DFT results

non-crystalline In-Zn oxide of metal composition In:Zn = 1:1, O atom (bonded to 2 In and 2 Zn; 3.34 Å from the defect) at an O vacancy holding two H (charge +2; as one H on metal and a hydroxyl; the missing O was bonded to 3 In and 1 Zn; nearest metals Zn at 1.9 Å, In at 2.2 Å, In at 2.2 Å, In at 2.7 Å and Zn at 3.3 Å)
functional: LAK on r2SCAN geometries
remark: such values missed their lab check; a learned potential made the glass; the structure isn't a minimum in HSE06
electric quadrupole coupling constant C_Q of the O-17 nucleus: -2.62 MHz